Simulation summary

With r2SCAN+U+rVV10 and HSE06, we obtain for NiCo3O8 (R-3m) a vibrational frequency with the highest IR intensity of 606 cm^-1, an IIR of the strongest band of 7731 km/mol, a total IR intensity of 8407 km/mol and a max. polar LO freq. of 726 cm^-1.

Calculations on Ag2CdGeS4 (Pna21) with DFT-r2SCAN yield a vibrational frequency with the highest IR intensity of 365 cm^-1, an IIR of the strongest band of 299 km/mol, a total IR intensity of 1940 km/mol and a max. polar LO freq. of 399 cm^-1.

With DFT-r2SCAN, we obtain for La2MgO4 (Cmce, No. 64) a vibrational frequency with the highest IR intensity of 201 cm^-1, an IIR of the strongest band of 1258 km/mol, a total IR intensity of 6102 km/mol and a max. polar LO freq. of 703 cm^-1.

With r2SCAN+rVV10 and r2SCAN, we obtain for ZrSnS4 (C2/m) a vibrational frequency with the highest IR intensity of 153 cm^-1, an IIR of the strongest band of 1719 km/mol, a total IR intensity of 4045 km/mol and a max. polar LO freq. of 352 cm^-1.

With r2SCAN and HSE06, we obtain for Y3ReO7 (C2221, No. 20) a vibrational frequency with the highest IR intensity of 311 cm^-1, an IIR of the strongest band of 1866 km/mol, a total IR intensity of 11810 km/mol and a max. polar LO freq. of 813 cm^-1.

Calculations on Ca3Ag2F8 (P2/m, No. 10) with DFT-r2SCAN yield a vibrational frequency with the highest IR intensity of 329 cm^-1, an IIR of the strongest band of 740 km/mol, a total IR intensity of 2998 km/mol and a max. polar LO freq. of 454 cm^-1.

Calculations on Li2Ba3V2O7Cl4 (C2/m, No. 12) with DFT-r2SCAN yield a vibrational frequency with the highest IR intensity of 789 cm^-1, an IIR of the strongest band of 2007 km/mol, a total IR intensity of 9386 km/mol and a max. polar LO freq. of 972 cm^-1.

With r2SCAN+rVV10 and HSE06, we obtain for orthorhombic copper metagermanate (Pmma, No. 51) a vibrational frequency with the highest IR intensity of 532 cm^-1, an IIR of the strongest band of 612 km/mol, a total IR intensity of 2495 km/mol and a max. polar LO freq. of 858 cm^-1.